Formula & System & Theory & Remark & ⁶³Cu HFC principal component of least magnitude [MHz] & Principal copper-63 hyperfine component of intermediate magnitude [MHz] & ⁶³Cu principal hyperfine coupling constant (largest in magnitude) [MHz] & Core-electron part A$_{1c}$ of the ⁶³Cu contact hyperfine coupling [MHz] \\
\hline
cubic boron nitride & Cu substitutional on B, charge -1, spin 1/2, about Cs symmetry, nucleus: Cu with 4 N at 1.81 to 1.82 Å, part of the defect and with the most spin & DFT-HSE06 & transition-metal guests' couplings missed their lab check; much of the isotropic part may be the PAW potential's error; the orbital term is left out, and may be large & -13.6 & -20.6 & -538 & -165 \\